Simulation summary

Task: estimate the LDA on r2SCAN+rVV10 geometries result for a free-standing (110) film of 8 cation layers cut from polar orthorhombic (Pca21) HfO2 (polar axis c, with 1 NH3 taken up on each face per 36 Å² cell) (remark: not checked against measurements).
Answer: E_surf (mean of both faces, relative to the crystal and free NH3 at 0 K) 1.09 J m-2, relative energy ΔE taking the bulk m-phase (P21/c) and isolated NH3 at 0 K as zero 358.3 meV per cation, bulk energy of the parent phase with respect to monoclinic P21/c bulk 48.6 meV per cation and integral adsorption energy per NH3, starting from the uncovered film (negative for exothermic uptake) -1.788 eV

Task: estimate the HSE06 on r2SCAN geometries result for a Ga atom (bonded to 4 O; 3.77 Å from the defect) at an O vacancy holding one H (charge +1; as H on metal; the missing O was bonded to 3 In; nearest metals In at 2.1 Å, In at 2.2 Å, In at 2.6 Å, Zn at 3.3 Å and Zn at 3.5 Å) in amorphous phase of In-Ga-Zn-O with 3:1:2 cation stoichiometry (remark: such values missed their lab check; a learned potential made the glass).
Answer: ⁷¹Ga quadrupolar coupling constant C_Q 25.3 MHz

Task: estimate the RPBE//rev-vdW-DF2 result for the reaction Ir(Cp)* + H* → Ir* + CpH* on Si-terminated IrSi(011) (axes b < a < c) (remark: this method puts whole depositions too far uphill).
Answer: surface reaction energy ΔE, each adsorbate in its own cell 1.42 eV

Q: What does HSE06-D3(BJ)//r2SCAN+rVV10 give for (1,3-cyclohexadiene)(p-cymene)ruthenium adsorbed on β-Si3N4(0001) with 6.0 OH and 6.0 NH per nm² (1.50 nm² cell) (remark: not checked against measurements; the slab has a lower form)?
A: The adsorption energy for molecular (undissociated) adsorption, negative if favorable is -0.92 eV.

Task: estimate the rev-vdW-DF2//r2SCAN+rVV10 result for the reaction Cl(g) → Cl(surface) on chlorine-modified NiSi(010) (initially bare, 10.6 adsorbed Cl/nm², Pnma indexing with b as the smallest lattice constant) (A = 1.13 nm² per surface cell) (remark: not checked against measurements; a rebuilt layer, which a real surface needn't reach; the starting surface has a lower form).
Answer: average ΔE of reaction over the coverage range from zero to the present coverage -3.27 eV

Q: What does r2SCAN give for an O atom (bonded to 2 Ga and 1 Zn; 2.79 Å from the defect) at an O vacancy holding one H (charge +1; as H on metal; the missing O was bonded to 3 Ga; nearest metals Ga at 1.9 Å, Ga at 2.4 Å, Ga at 2.6 Å, Ga at 3.0 Å and Zn at 3.3 Å) in amorphous GaZnO_x (Ga/Zn = 2/1) (remark: not checked against measurements; a learned potential made the glass; includes a lasting rearrangement of the glass; without the cell's charged background, about 0.2 eV higher per unit of positive charge; with the core hole its sign may differ)?
A: The initial-state ΔBE(O 1s) vs. the O mean in the defect-free film is -0.69 eV and the O 1s binding energy shift in the initial-state approximation, relative to the same atom without the defect is -0.21 eV.

Q: What does HSE06 give for a substitutional Hg impurity (HgC) in C (Fd-3m) (most stable geometry for each charge state) (remark: the spin is unsure)?
A: The ΔEf (q = 0) at a hydrostatic volume change ΔV/V0 = -1.5% is 737 meV, the ΔEf (q = 0) at a hydrostatic volume change ΔV/V0 = +1.5% is -718 meV, the ΔEf at -2% biaxial strain in the (001) plane, lowest-energy defect orientation, q = 0 is 1556 meV, the ΔEf at +2% biaxial strain in the (001) plane, lowest-energy defect orientation, q = 0 is -1796 meV, the strain-induced shift in formation energy for the lowest-energy defect orientation, uniaxial stress along [110], -1% strain, q = 0 is 371 meV and the strain-induced shift in formation energy for the lowest-energy defect orientation, uniaxial stress along [110], +1% strain, q = 0 is -530 meV.

Q: What does optB88-vdW//rev-vdW-DF2 give for the bond scission of adsorbed SiH3 that gives SiH2* and H* on ruthenium (0001) (remark: the same calculation in rev-vdW-DF2 missed its lab check)?
A: The activation energy from the adsorbed reactant is 0.01 eV.

Q: What does optB88-vdW//rev-vdW-DF2 give for ligand dissociation (Al(CH3CH(CH2)CH3)3Cl* → Al(CH3CH(CH2)CH3)2Cl* + CH3CH(CH2)CH3*) on the Al/Ir termination of IrAl(110) (remark: this method puts whole depositions too far uphill; a bond is so stretched that an adsorbate may be little more than its pieces; an adsorbate has partly split)?
A: The surface reaction energy ΔE, each adsorbate in its own cell is -1.17 eV.

Task: estimate the r2SCAN result for a complex of Si substituting for Ga and a vacancy on the Ga sublattice (SiGa–VGa) in GaAs (charge -2, atom: Si with 4 As at 2.36 to 2.42 Å, part of the defect).
Answer: Si Bader charge q (ground state) 1.11 e

Task: estimate the RPBE//rev-vdW-DF2 result for the dissociation of adsorbed NH3 into adsorbed NH2 and H on CH2CHCH2-precovered Mo(110) (2.7 CH2CHCH2 per nm²) (lateral cell area: 1.12 nm²) (remark: the barrier may be too high, as the path starts above the reactants' lowest state; any barrier to entering the layer is left out).
Answer: apparent activation energy relative to the gas-phase reactant 0.68 eV

Task: estimate the HSE06 on r2SCAN geometries result for a Zn atom (bonded to 5 O; to 4 O without the defect; 3.47 Å from the defect) at an O vacancy holding one H (charge -1; as H on metal; the missing O was bonded to 2 In and 2 Zn; nearest metals Zn at 1.9 Å, In at 2.0 Å, In at 2.5 Å, Zn at 2.8 Å and In at 3.5 Å) in amorphous InGaZnO4 (cooled at 270 K/ps) (remark: such values missed their lab check; a learned potential made the glass; metals trap two of the electrons, and in HSE06 such forms are almost never as stable as charge +1; includes a lasting rearrangement of the glass).
Answer: ⁶⁷Zn quadrupole coupling C_Q (eQV_zz/h) 22.7 MHz

Q: What does r2SCAN with HSE06 band edges + a polaron self-interaction correction give for Y substituting for Nb (YNb) in ferroelectric LiNbO3 (remark: less sure for a partly filled d or f shell; the host's gap is unsure; the carriers probably lie mostly on the host's atoms)?
A: The charge-state transition level (2+/-) referenced to the VBM is 1.31 eV, the charge-state transition level (2+/-) under the CBM is 3.72 eV, the charge-state transition level (-/2-) referenced to the VBM is 1.31 eV and the charge-state transition level (-/2-) under the CBM is 3.72 eV.

Q: What does HSE06 on r2SCAN+rVV10 geometries give for monoclinic (P21/c) ZrO2 with Ce on 6.25% of the cation sites (clamped to the polar phase's (001) plane at -2% biaxial strain, in its own lowest orientation, one quasi-random Zr30Ce2O64 cell) (remark: not checked against measurements)?
A: The E_HOMO − E_HOMO(polar Pca2_1 film), anion-aligned is -0.14 eV and the CBO with respect to the polar Pca21 film, aligned at the anions is 0.09 eV.

Q: What does PBE0-D3(BJ)/SMD//B3LYP-D4 give for the aqueous scission of the silicon–oxygen bond in Si(OH)F2-OSi(OH)3 (a molecular model for SiO2) by HF in the presence of H3O⁺ (associative reaction path, 1 M etchant as a preformed complex, 3 added explicit waters) (remark: this method missed its lab check)?
A: The free energy of the pre-reaction complex with respect to the isolated reactants at 25 °C is 13.9 kJ mol⁻¹, the ΔG_TS1 relative to the sum of the isolated reactants (Si–F bond making, T = 25 °C) is 39.0 kJ mol⁻¹, the relative free energy ΔG of the adduct IM1 at 25 °C (separated reactants taken as zero) is 16.2 kJ mol⁻¹, the TS2 free energy referenced to the free reactants (H-transfer step, T = 25 °C) is 38.5 kJ mol⁻¹, the relative Gibbs energy of the adduct INT2 (25 °C, separated reactants as zero) is 36.1 kJ mol⁻¹ and the G_rel of the 3rd TS (Si-O bond-breaking step, T = 25 °C, zero at isolated reactants) is 44.2 kJ mol⁻¹.

Q: What does ωB97X-D3(BJ) give for gaseous GeF3(OH)⁻ (doublet, anion of: trifluoro(hydroxy)germane)?
A: The shortest Ge–F bond length (central atom to ligand) is 1.780 angstrom, the maximum Ge–F distance (central atom to ligand) is 1.880 angstrom, the d(Ge–O) is 1.807 angstrom, the min ∠F-Ge-F is 94 deg, the largest F–Ge–F bond angle is 167 deg and the smallest ∠(F–Ge–O) is 92 deg.

Task: estimate the CCSD(T)//ωB97X-D3(BJ) result for the O⁻ + NbH2⁺ (rearranged) ion-pair channel of gas-phase Nb(O)H2 under electron impact (remark: not checked against measurements; some of this molecule's thresholds have a large triples correction).
Answer: thermodynamic threshold energy at 0 K 13.67 eV

Q: What does rev-vdW-DF2 give for SiMeCl3 adsorbed on bare TiN(100) (molecular adsorption, coverage 0.86 nm⁻²) (remark: at best metastable, as a reacted form is lower in r2SCAN+rVV10)?
A: The minimum Cl-Ti distance between adsorbate Cl and surface Ti is 2.53 angstrom.

Task: estimate the r2SCAN+rVV10 result for one HF molecule in amorphous SiO2 with one OH group per six Si atoms (Si36O75H6 model) (at the transition state in the bottleneck of one simulation cell, within a ring of 13 Si and 13 O, centered 2.08 Å from the nearest atom of the unperturbed glass, shortest contact H···O 1.59 Å) (remark: the glass is a bond-switching model).
Answer: highest harmonic eigenfrequency of the guest with the glass immobilised 3350 cm⁻¹, 2nd highest guest harmonic frequency in the frozen-host approximation 910 cm⁻¹, 3rd highest harmonic vibrational wavenumber of the guest in the rigid glass 740 cm⁻¹, harmonic vibrational frequency of the guest's 4th highest mode with the glass atoms frozen 300 cm⁻¹ and harmonic vibrational frequency of the guest's 5th highest mode with the glass atoms frozen 160 cm⁻¹

Task: estimate the PBE0-D3(BJ)//ωB97X-D3(BJ) result for the gas-phase dissociative electron attachment e⁻ + TiCl(NH2)2 → TiCl(NH2) + NH2⁻ (remark: not checked against measurements).
Answer: thermodynamic threshold energy at 0 K 3.40 eV

Q: What does a collision-limit estimate on r2SCAN-D4//PBE0-D3(BJ) give for the gas-phase reaction W(C2Me2)(CO)5 → W(CO)5 + butyne (C2Me2: 2-butyne, butyne: 2-butyne) (remark: not checked against measurements)?
A: The log10 of the upper-bound first-order rate constant (s⁻¹) in the high-pressure limit at 200 °C is 3.9, the log10 of the upper-bound first-order rate constant (s⁻¹) in the high-pressure limit at 300 °C is 6.3 and the log10 of the upper-bound first-order rate constant (s⁻¹) in the high-pressure limit at 400 °C is 8.0.

Task: estimate the r2SCAN+rVV10 result for Zr(NMe2)4 adsorbed on bare Si0.5Ge0.5(100), with buckled dimers (p(2×2)) (molecular adsorption, coverage 0.82 nm⁻²) (remark: one random arrangement of the alloy).
Answer: minimum Zr-Ge distance between adsorbate Zr and surface Ge 3.00 angstrom, minimum N-Si distance between adsorbate N and surface Si 1.85 angstrom, largest-magnitude change in Zr-N bond length on adsorption (signed) 0.326 angstrom, largest-magnitude change in C-N bond length on adsorption (signed) 0.037 angstrom and largest-magnitude change in C-H bond length on adsorption (signed) -0.010 angstrom

Q: What does PBEsol give for LaPtAl (Pnma) (r2SCAN structure, axes b < a < c)?
A: The ballistic conductance per unit area across the (111) plane is 0.277 ×10¹⁵ S/m².

Task: estimate the TASK on r2SCAN geometries result for GaN (P63mc) with Cd on 2.08% of the Ga sites (9.2×10²⁰ cm⁻³) (periodic array of neutral dopants, at the undoped r2SCAN lattice, no spin-orbit coupling) (remark: not checked against measurements).
Answer: dopant-induced VB edge shift (host-core reference) 0.119 eV, fraction of spectral weight preserved at the valence band edge 74 %, percentage contribution of cadmium to the valence band maximum (VBM) 4.4 %, exchange splitting of the valence band maximum (minority minus majority spin) 0.091 eV, CBM energy of the doped crystal relative to the pristine CBM, after alignment at the host cores 0.034 eV and Bloch spectral weight of the CB edge 99 %

Q: What does r2SCAN+rVV10 give for Os lattice-matched in-plane to an Au(110) substrate (2-monolayer film)?
A: The surface work function is 5.17 eV, the closest film–substrate contact to Au, first film layer is 3.04 angstrom, the net Bader charge per atom of the first layer is 0.06 e, the magnitude of the Hirshfeld spin population N↑ − N↓ per atom in the top layer is 0.35 μB and the top-layer d-band center, εd − EF is -1.40 eV.

Task: estimate the r2SCAN + Boltzmann transport (3- and 4-phonon and isotope scattering) result for GaN (relaxation time approximation (RTA), T = 300 K).
Answer: frequency below which phonons contribute 10% of κL 1.0 THz, frequency below which phonons contribute 50% of κL 3.4 THz and frequency below which phonons contribute 90% of κL 6.7 THz

Task: estimate the scalar-relativistic r2SCAN result for a two-atom system of uncharged K and Zn in free space (lowest of the calculated electronic states).
Answer: energy of the highest occupied orbital at an internuclear distance of 1.8 Å -2.16 eV, energy of the highest occupied orbital at an internuclear distance of 2 Å -2.03 eV, energy of the highest occupied orbital at an internuclear distance of 2.2 Å -1.93 eV, energy of the highest occupied orbital at an internuclear distance of 2.4 Å -2.42 eV, energy of the highest occupied orbital at an internuclear distance of 2.6 Å -2.44 eV and energy of the highest occupied orbital at an internuclear distance of 2.8 Å -2.46 eV

Q: What does r2SCAN give for a Zn atom (bonded to 4 O; 2.33 Å from the defect) at interstitial H (charge +1; as a hydroxyl; nearest metals Zn at 2.3 Å, In at 2.7 Å, Zn at 2.7 Å, Zn at 2.8 Å and In at 2.8 Å) in amorphous InZnO_x (In/Zn = 1/3) (remark: not checked against measurements; a learned potential made the glass; without the cell's charged background, about 0.2 eV higher per unit of positive charge; with the core hole its sign may differ)?
A: The initial-state ΔBE(Zn 1s) vs. the Zn mean in the defect-free film is 0.26 eV and the Zn 1s binding energy shift in the initial-state approximation, relative to the same atom without the defect is 0.12 eV.

Task: estimate the r2SCAN result for the Lomer edge dislocation in ZnSe (F-43m) (b = 1/2⟨110⟩, ξ ∥ ⟨110⟩, (001) glide plane, most favourable core geometry identified, periodic array of dipoles with cores spaced 19 Å) (remark: not checked against measurements; the crystal between the cell's cores is strongly sheared).
Answer: smallest Zn-Se bond distance at the Se core of the dislocation 2.33 angstrom, maximum Zn–Se bond length at the Se core 2.67 angstrom and d(Se-Se) at the Se core 2.47 angstrom

Q: What does ωB97M-V without VV10//ωB97X-D3(BJ) give for gaseous RhCl(OH) (name: chloro(hydroxo)rhodium)?
A: The electric dipole moment is 2.28 D.

Q: What does ωB97X-D3(BJ) give for gaseous RuH(cyclo[NSiH2NHSiH2])(C2H5)Cp(CO) (remark: a species has a lower, rearranged form)?
A: The electric dipole moment is 3.69 D.

Q: What does optB86b-vdW give for a bilayer of α-In2Se3-type In2S3 (fourfold side down) in AbBcA CaAbC stacking (stacking sequence read from the bottom up, capital letters denote anions) (remark: not checked against measurements; rough, as the gap is nearly or fully closed; a layer's own planes slip at some shifts, so it may keep its form only by symmetry; sensitive to the choice of valence shells)?
A: The energy relative to AbBcA BcCaB stacking is 4.48 meV per unit cell and the vertical distance between the nearest atomic planes of adjacent layers is 2.982 angstrom.